With r2SCAN meta-GGA, we obtain for ZrNiAl-type LaPdSn (uniaxially strained by +3% along [11-20]) an electronic density of states near the Fermi level (within about 0.2 eV) of 0.267 states/eV per atom, a strain-induced change in total energy of 6.032 meV/atom and a uniaxial stress (+ tensile, − compressive) of 2.673 GPa.
Calculations on LiGaSe2 (space group P-4m2) with rSCAN yield a formation enthalpy of -1.04 eV atom⁻¹.
Calculations on Ga2AsSb (space group P4/nmm) with HSE06 hybrid DFT (remark: doubtful) yield an electronic density of states near the Fermi level (within about 0.2 eV) of 0.245 states/eV per atom.
With HSE06 hybrid DFT, we obtain for Hf2TiZr6Ag3 (space group Cmmm) ((001) biaxial strain, ε = +3%) an electronic density of states near the Fermi level (within about 0.4 eV) of 0.724 states/eV per atom, a strain-induced change in total energy of 14.06 meV/atom and a mean in-plane stress (negative in compression) of 3.383 GPa.
Calculations on Cs3FI2 (space group P-3m1) with TASK (remark: doubtful) yield a harmonic average of the effective mass of holes over crystal directions of 2.106 m_e.
Calculations on CrB4 (space group Immm) with PET-OMAD-S (machine-learned potential) yield a lowest zone-center optical phonon frequency (negative if imaginary) of 436.9 cm⁻¹.
With HSE06 hybrid DFT, we obtain for HfZrPd3Ag (space group Imm2) an electronic density of states near the Fermi level (within about 0.4 eV) of 0.317 states/eV per atom and a mixing enthalpy with respect to P4mm Hf2Pd3Ag and P4mm Zr2Pd3Ag of 0.329 meV/atom.
With r2SCAN meta-GGA, we obtain for ThNBr (space group P4/nmm) an average high-frequency dielectric constant of 5.383, a zero-frequency electronic refractive index (directional average) of 2.320 and an extraordinary minus ordinary refractive index of -0.245.
Calculations on Nb2WC2 (space group R3m) with PET-OMat-S (machine-learned potential) (remark: without LO-TO splitting) yield a maximum zone-center phonon frequency (no LO-TO splitting) of 613 cm⁻¹.
Calculations on SrPtAs2O8 (space group C2/m) (on the lattice of BaPtAs2O8) with GGA-PBEsol yield an average high-frequency dielectric constant of 4.098 and a zero-frequency electronic refractive index (directional average) of 2.024.
Calculations on MoSnSSe3 (space group P3m1) with rVV10 yield a lowest zone-center optical phonon frequency (negative if imaginary) of 21.60 cm⁻¹.
With r2SCAN meta-GGA, we obtain for Rb3CrO3F3 (space group R3) (remark: without LO-TO splitting) a maximum zone-center phonon frequency (no LO-TO splitting) of 912 cm⁻¹.
Calculations on Ge2SSe3 (space group Pmn21) with rev-vdW-DF2 yield a formation enthalpy of -0.18 eV atom⁻¹.
With r2SCAN meta-GGA, we obtain for Ruddlesden-Popper Ba2SnO4 (space group I4/mmm) (+1.6% biaxial strain in the (001) plane, other dimensions held) a lowest zone-center optical phonon frequency (negative if imaginary) of 83.11 cm⁻¹, an average high-frequency dielectric constant of 3.993, a zero-frequency electronic refractive index (directional average) of 1.998 and an extraordinary minus ordinary refractive index of 0.021.
With LAK, we obtain for Mg2Hg4Te3Se3 (space group P1) (remark: doubtful: it includes the strain energy of another functional's geometry) a formation enthalpy of -0.38 eV atom⁻¹.
Calculations on Ag10InSn (space group C2/m) with r2SCAN meta-GGA yield a formation enthalpy of 0.00 eV atom⁻¹.